When tetragonal Fe5 Mn1 Ni3 Pd1 (P4mm) is calculated with OFR2, the near-Fermi-level density of states (DOS, window half-width ≈ 0.4 eV) is 0.782 states/eV per atom, the degree of spin polarisation around EF is -45.53 % and the largest local spin magnetic moment μ_spin is 3.340 μB.
When a Mo-on-Pd substitution (site 1 of 2) in rhombohedral Pd4 Pt1 Se8 (R-3m) (Mo doping level: 6.25%) is calculated with HSE06, the near-Fermi-level density of states (DOS, window half-width ≈ 0.4 eV) is 0.235 states/eV per atom.
When hexagonal C1 N5 Nb6 (P-6m2) is calculated with MS-PBEl, the near-Fermi-level density of states (DOS, window half-width ≈ 0.4 eV) is 0.293 states/eV per atom.
We ran LDA on a neutral Y interstitial in orthorhombic Ni3 Y1 Zn2 (Cmmm) (36-atom simulation cell) and found that its near-Fermi-level density of states (DOS, window half-width ≈ 0.4 eV) is 0.659 states/eV per atom.
We ran r2SCAN+SOC on 1T-ZrTe2 (P-3m1) (remark: doubtful) and found that its near-Fermi-level density of states (DOS, window half-width ≈ 0.4 eV) is 0.258 states/eV per atom.
When TaW3S7Se (Pm) is calculated with r2SCAN+D3(BJ), the near-Fermi-level density of states (DOS, window half-width ≈ 0.4 eV) is 0.243 states/eV per atom.
When tetragonal Au1 Br4 K2 (P4/mmm) is calculated with r2SCAN, the near-Fermi-level density of states (DOS, window half-width ≈ 0.4 eV) is 0.310 states/eV per atom.
When an Al-on-Sn substitution (6-fold site) in orthorhombic Co2 Cu1 Sn2 (Pmma) (Al doping level: 25%) is calculated with r2SCAN, the near-Fermi-level density of states (DOS, window half-width ≈ 0.4 eV) is 0.566 states/eV per atom, the degree of spin polarisation around EF is -24.31 %, the net spin magnetisation per cell is 3.121 μB and the largest local spin magnetic moment μ_spin is 0.935 μB.
We ran r2SCAN on In substituting for Sn in Rh3Sn (Pm-3m) (1 in 8) and found that its near-Fermi-level density of states (DOS, window half-width ≈ 0.4 eV) is 0.971 states/eV per atom.
When a W-on-Ti substitution in L21 TiCo2Al (W doping level: 12.5%) is calculated with MS-PBEl, the near-Fermi-level density of states (DOS, window half-width ≈ 0.4 eV) is 0.333 states/eV per atom, the degree of spin polarisation around EF is 95.78 %, the net spin magnetisation per cell is 10 μB and the largest local spin magnetic moment μ_spin is 0.909 μB.
When a neutral missing S atom (3-fold site) in rhombohedral Fe3 S8 (R-3) (33-atom simulation cell) is calculated with PBEsol, the near-Fermi-level density of states (DOS, window half-width ≈ 0.4 eV) is 0.472 states/eV per atom, the degree of spin polarisation around EF is -8.72 %, the net spin magnetisation per cell is 2.689 μB and the largest local spin magnetic moment μ_spin is 0.553 μB.
When tetragonal Cu1 Hf1 Zr2 (P4/mmm) is calculated with r2SCAN, the near-Fermi-level density of states (DOS, window half-width ≈ 0.4 eV) is 0.852 states/eV per atom.